Calculated properties

TiPt<sub>5</sub>Au<sub>3</sub> (space group Imm2) by DFT-PBEsol => calculated E<sub>gap</sub> 0.0 eV
HfTa<sub>3</sub>Si<sub>2</sub> (space group Fmm2), neutral Si monovacancy, periodic cell with 36 atoms by DFT-r2SCAN => electronic DOS in a window of about ±0.4 eV centered on the Fermi energy 0.584 states/eV per atom
Hf<sub>2</sub>Ti<sub>2</sub>VSe<sub>10</sub> (space group C2/m) by r2SCAN+D3(BJ) => electronic DOS in a window of about ±0.4 eV centered on the Fermi energy 0.293 states/eV per atom, spin polarization around the Fermi energy 51.52 %, maximum local spin moment 1.467 μB
NbCrN (space group P4/nmm), substitutional Al on the Cr site, 1-in-8 replacement by DFT-HSE06 => electronic DOS in a window of about ±0.4 eV centered on the Fermi energy 0.265 states/eV per atom